Si(111) with one H on each top Si atom, etch step (*Si)2SiF2 → the surface without it + SiF2(g) (SiF2 leaving; once the site has reacted with 1 HF), cell area 1.15 nm² / RPBE//r2SCAN+rVV10 (remark: r2SCAN+rVV10 missed its lab check on barriers; no saddle was found) / activation barrier: 2.04 eV